rev-vdW-DF2 gives Sc(cyclo[C(CH2)CHCHCHCH])(MeCp) adsorbed on Sc/Si-terminated ScSi(010) (axes c < a < b) a q_ads (Bader) of -0.73 e, a ΔWF on adsorption, 1.6 nm² per adsorbate of 0.02 eV and a largest harmonic frequency of the adsorbed species of 3139 cm^-1.